Computed values

With r2SCAN+rVV10, we obtain for a polar Pca2_1 Hf0.5Zr0.5O2(001) slab between two RuAl(110) electrodes held at the same potential (8 cation planes thick, ordered alloy, CsCl-type RuAl strained to fit the film, abrupt single-domain model, polarization counted from cubic fluorite, with 1 O removed for each outermost cation at its top interface, polarized toward the top interface, at the interface that the polarization points toward) (remark: not checked against measurements; the film reconstructed here) a distance between the film's outermost cation plane and the first electrode plane of 2.26 Å, a buckling Δz of the first electrode plane of 0.44 Å and a Q_Bader/A of the electrode's nearer half of -5.94 e/nm².
Calculations on an added Si atom in CoSi2 [Fm-3m] (having taken the site of one Co, which it pushed off) with r²SCAN yield an Ω_rel (supercell size: 192 sites) of 13.1 Å3, a minimum interatomic distance between the defect atom and Co of 2.21 Å and a Q_Bader(Si), defect atom of -0.36 e.
Calculations on vacancy-mediated migration of La in titanium diboride [P6/mmm, No. 191] (Ti-site substitutional–vacancy pair, vacancy also on the Ti site) with PBEsol on r2SCAN geometries (remark: not checked against measurements; activation energies built on it missed their lab check) yield a migration barrier within the (001) plane of 5.95 eV, an upper bound on the migration barrier for three-dimensional diffusion of 8.38 eV and a highest saddle-point energy for solute jumps, relative to the most stable solute–vacancy pair of 2.33 eV.
Calculations on a regular Si-O bond near the interface of nitrided SiO2 on Si0.75Ge0.25(110) strained to Si (0.0 Å into the amorphous SiO2 from interface 1, total charge 0, reaction: among the atoms of Si-O + H2, a step that breaks H-H and forms Si-H and O-H) with RPBE + transition-state theory with a kT/h prefactor (remark: one path at one site in one model; a more direct path may be much lower; not checked against measurements) yield a log10(kf/s⁻¹) with zero-point energy correction at 125 °C of -8.7, a log10(kf/s⁻¹) with zero-point energy correction at 400 °C of 0.4, a decadic logarithm of the ZPVE-corrected rate constant of the reverse reaction in s⁻¹ at 125 °C of 8.3 and a decadic logarithm of the ZPVE-corrected rate constant of the reverse reaction in s⁻¹ at 400 °C of 10.4.